Calculated properties

HLE17 run on tetragonal InAgS2, substitutional chromium impurity at the indium site, 1/10 substitution finished: total spin magnetic moment of the cell = 3.002 μB, largest atomic spin magnetic moment = 3.461 μB